| crystal | system | functional | remark | result |
|---|---|---|---|---|
| amorphous SiO2 with 4.1 OH/nm² | MoOCl4 adsorbed on a full inhibitor layer of butylphosphonic acid (bound by BuPO3H2 + OH* → PC4H10O3* + H2O; 3.4 per nm²), 1.45 nm² cell | rev-vdW-DF2//r2SCAN+rVV10 | not checked against measurements; one patch of a glass that a learned potential made; the slab has a lower form | molecular ΔE_ads (negative for binding) -0.68 eV |
| amorphous InGaZnO4 of low density (5.24 g/cm³) | Zn atom (bonded to 5 O at 1.99 to 2.19 Å) (the lower in coupling of 2 such), defect-free, quenched sample 5 | LAK on r2SCAN geometries | such values missed their lab check; a learned potential made the glass | C_Q(⁶⁷Zn) -17.3 MHz |
| amorphous HfO2 with 6.7 OH/nm² | reaction O-H* + HfCp2Me2 → O-Hf(C5H5)2Me* + CH4 (HfCp2Me2 = bis(cyclopentadienyl)dimethylhafnium), 1.19 nm² cell, gas at 10 Pa | transition-state theory on HSE06-D3(BJ)//r2SCAN+rVV10 | r2SCAN+rVV10 missed its lab check on sticking probabilities; one patch of a glass that a learned potential made | Arrhenius Ea of the reaction from the adsorbed state at 250 °C 0.96 eV; log10 of the first-order rate constant for reaction of the adsorbed species, in s⁻¹, at 250 °C 2.0; log10 of the backward rate constant (s⁻¹) at 250 °C -11.4; decadic logarithm of the reaction probability per incident molecule at 250 °C -2.3 |
| CH3CH2CH2CH on Ru(10-15) | - | rev-vdW-DF2 | this method missed its lab check | E_form using CH4 gas and H2 gas as references 1.94 eV |